DFT results

Ta3WRu2 (space group Imma) / r2SCAN / mean Bader basin volume (Ta) 13.7 Å³ / mean Bader basin volume (W) 18.2 Å³ / mean Bader basin volume (Ru) 18.4 Å³
TaPd5 (space group C2/m) / r2SCAN / nearest neighbours (Pd–Pd) 2.74 Å / nearest neighbours (Ta–Pd) 2.75 Å
Ce6PuO12 (space group R-3) / r2SCAN+U / states at the Fermi level 1.36 per eV per atom
YSc2S2 (space group R-3m) / r2SCAN / reflectance (450 nm) 34 % / reflectance (550 nm) 50 % / reflectance (633 nm) 58 % / reflectance (650 nm) 59 %